Computed values

KMg2Cd2P3 in R-3m was studied in PET-OMat-S (machine-learned potential) (remark: without LO-TO splitting), where its highest zone-center phonon frequency equals 369 cm⁻¹.
Within HSE06+D3, GeCl3 in #148 (using the SiCl3 cell parameters) (remark: without LO-TO splitting) is found to have a highest zone-center phonon frequency of 436 cm⁻¹.
Within PET-OMAD-S (machine-learned potential), Hg3CdS3Se in #160 is found to have an elastic constant C44 of 12.68 GPa, a Poisson's ratio (Hill average) of 0.379, a longitudinal speed of sound in a polycrystal of 3.262 km/s, a transverse speed of sound in a polycrystal of 1.439 km/s and an elastic Debye temperature of 163.2 K.
Pd2Ca2Si in #71 was studied in PBEsol, where its lowest optical phonon at the zone centre (negative if imaginary) equals 114.9 cm⁻¹, its electron-phonon coupling constant λ equals 0.404 and its electrons' mean free path at 300 K equals 7.761 nm.
Within PBEsol, In5Ni in P4/mmm is found to have a density of states within about 0.2 eV of the Fermi level of 0.542 states/eV per atom.
GaRuSr2N in #123 was studied in HSE06 (remark: doubtful: it includes the strain energy of another functional's geometry), where its formation energy equals -0.34 eV per atom.
Within PBEsol, Al2ScCu3O6 in #12 is found to have a mean electronic relative permittivity of 5.905, a mean lattice thermal conductivity at 300 K of 16.04 W/(m K), a mean lattice thermal conductivity at 300 K with a single isotope of each element of 16.18 W/(m K) and a long-wavelength refractive index (mean over directions) of 2.430.
Within PBEsol, TaV2Pd9 in P-3m1 is found to have a density of states within about 0.4 eV of the Fermi level of 0.763 states/eV per atom, a spin polarisation near the Fermi level of 82.85 %, a shear modulus (Hill average) of 100.1 GPa, a Young's modulus (Hill average) of 259.9 GPa, a highest zone-centre vibration of the computed cell of 233.9 cm⁻¹ and a largest spin moment on one atom of 1.753 μB.
Within PBEsol, Fr2PIBr4 in #107 is found to have a mean electronic relative permittivity of 3.831, a long-wavelength refractive index (mean over directions) of 1.957 and a birefringence (extraordinary less ordinary index) of -0.151.
YInSc6N8 in #160 was studied in PBEsol, where its formation energy equals -1.73 eV per atom.
YSH in #194 (using the CeSH cell parameters) was studied in HSE06, where its calculated band gap equals 2.73 eV.
Ca2BaS3 in #71 was studied in DSH, where its calculated band gap equals 4.09 eV.